Calculated properties

NbMoSi in Ima2
functional: r2SCAN meta-GGA
total EPC strength λ: 0.684
electron mean free path at 300 K: 2.808 nm

Rb2CsRhF6 in Fm-3m
functional: HSE06 hybrid DFT
calculated band gap: 4.8 eV

In2Ga4AsP3Bi2 in C2
functional: r2SCAN+rVV10
N(E) within ~0.4 eV of EF: 0.075 states/eV per atom

Rb2TaSI5 in I4mm, at the lattice parameters of Rb2TaSBr5
functional: rev-vdW-DF2
softest optical mode frequency at q = 0 (negative if unstable): -36.92 cm-1

Y2NBi in P4/nmm, +2% biaxial strain in the (110) plane
functional: r2SCAN+SOC
volume per atom: 24 Å³/atom

Sr6Bi3IBr2 in C2/m, biaxially strained by +3% in the (001) plane
functional: vdW-DF-cx
calculated band gap: 0.8 eV

TiPtSi in F-43m, biaxially strained by +0.5% in the (001) plane
functional: DD-RSH-CAM
calculated band gap: 1.5 eV

Ti2O in Pnnm
functional: r2SCAN meta-GGA
N(E) within ~0.2 eV of EF: 0.341 states/eV per atom
isotropically averaged Drude plasma energy: 2.821 eV
direction-averaged resistivity scaling figure of merit (ρ0λ): 22.61 10⁻¹⁶ Ω m²

B3 BeS, under 3 GPa pressure
functional: AFQMC
bulk modulus B: 112 GPa
experiment: BeS (F-43m) at ambient pressure: bulk modulus 105 GPa

BaMgTl2Cl6 in R-3, at the lattice parameters of SrMgTl2Cl6
functional: GGA-PBEsol
softest optical mode frequency at q = 0 (negative if unstable): 35.03 cm-1
average high-frequency dielectric constant: 3.550
isotropically averaged refractive index n(λ → ∞): 1.884
ne − no: -0.066

CoNi2Ga in P4/mmm, uniaxially strained by -3% along [001]
functional: rVV10
volume per atom: 12 Å³/atom

Hf2SnSSe5 in P3m1
functional: HSE06+D3(BJ)
calculated band gap: 1.0 eV

CdI2-type HfS2, uniaxially strained by -0.75% along [11-20]
functional: PBEsol on HSE06 bands + spin-orbit coupling
orientation-averaged electron mobility at 300 K: 31.39 cm²/Vs
electron mobility parallel to the applied stress at 300 K: 48.40 cm²/Vs
μn (⊥ stress, avg., 300 K): 22.89 cm²/Vs

Ta2Co3Cu in R-3m
functional: SG4
volume per atom: 12 Å³/atom

BaTiF6 in Fm-3m
functional: r2SCAN meta-GGA
average high-frequency dielectric constant: 1.964
isotropically averaged refractive index n(λ → ∞): 1.401
ne − no: 0.000

Mg2ZnCdTe4 in I-4
functional: r2SCAN+D3(BJ)
average high-frequency dielectric constant: 6.121
isotropically averaged refractive index n(λ → ∞): 2.474
ne − no: 0.012

PdCd in Pm-3m
functional: optB88-vdW
remark: doubtful
average electron speed at the Fermi level: 7.770 10⁵ m/s

AlN in Fm-3m
functional: HSE06 hybrid DFT
calculated band gap: 6.1 eV
experiment: AlN (2H, P63mc): band gap 6.2 eV (direct)

FePt2Ni in P4/mmm
functional: GGA-PBEsol
softest optical mode frequency at q = 0 (negative if unstable): 103.5 cm-1

SrMnGe in P4/nmm, +2% uniaxial strain along [001]
functional: AM05
total magnetic moment per atom: 0.7 μB/atom

In4AlAs4Sb in R3m, applied [1-100]–[11-20] shear of +1.5%
functional: r2SCAN meta-GGA
total energy per atom referenced to zero strain: 0.658 meV per atom
shear stress component: 0.490 GPa

Ga5AlP4As2 in P3m1, uniaxially strained by +2% along [11-20]
functional: GFN1-xTB (tight binding)
remark: without LO-TO splitting
highest optical phonon frequency at Γ: 384 cm-1

Sc2AgGa3 in P3m1
functional: GGA-PBEsol
heat of formation: -0.6 eV atom⁻¹

Ti4MoCu3 in P4/mmm
functional: MACE-MPA-0 (machine-learned potential)
heat of formation: -0.1 eV atom⁻¹

La2Co4B2SiGe in Amm2
functional: GGA-PBEsol
N(E) within ~0.4 eV of EF: 0.571 states/eV per atom
isotropic shear modulus μ (Hill approximation): 74.51 GPa
Young's modulus (Voigt–Reuss–Hill average): 186.2 GPa
maximum zone-centre phonon frequency ω_max of the modelled cell: 587.9 cm-1
mixing energy relative to LaCo2BGe and LaCo2BSi in the I4mm structure: 1.401 meV per atom
Poisson's ratio from the Hill-averaged bulk and shear moduli: 0.250

TaVRu2 in P4/mmm
functional: GGA-PBEsol
N(E) within ~0.2 eV of EF: 1.490 states/eV per atom
average electron speed at the Fermi level: 3.268 10⁵ m/s
isotropic shear modulus μ (Hill approximation): 74.60 GPa
Young's modulus (Voigt–Reuss–Hill average): 204.9 GPa
single-crystal elastic constant C11: 374.4 GPa
single-crystal elastic constant C12: 205.6 GPa

TiMnRhSi in F-43m
functional: MACE-MPA-0 (machine-learned potential)
bulk modulus B: 214 GPa

K4BaSnSe2Te2 in Pm
functional: PET-OMat-S+D3(BJ) (machine-learned potential)
softest optical mode frequency at q = 0 (negative if unstable): 24.99 cm-1

Ti2PtAl3 in R-3m
functional: HISS
remark: doubtful: a missing or small moment may come from starting with too little spin, or none; without LO-TO splitting
highest optical phonon frequency at Γ: 554 cm-1

Hf3NbCN3 in Pmmm
functional: GGA-PBEsol
softest optical mode frequency at q = 0 (negative if unstable): 108.1 cm-1

MgAg3 in P63/mmc
functional: r2SCAN meta-GGA
ρ(300 K): 3 μΩ-cm

TlS3Cl in R3m
functional: r2SCAN meta-GGA
calculated band gap: 1.8 eV